Computed values

With r2SCAN molecular dynamics, we obtain for one impact of a neutral 25 eV Xe atom on clean Si(100)-p(2×2) (buckled dimers) + 10.2 Cl/nm² (along the normal, straight-in line passing 1.55 Å from Cl (z = −0.7 Å) and 1.81 Å from Cl (z = −1.9 Å), z from the top, slab at 0 K, when the projectile feels its largest force) (remark: one trajectory, not a mean) a force F exerted on the projectile of 10.9 eV/Å, a projectile distance to the closest chlorine atom of 2.29 Å, a signed depth of the projectile from the uppermost host atom (positive downward) of -0.54 Å and a kinetic energy of the projectile of 18.66 eV.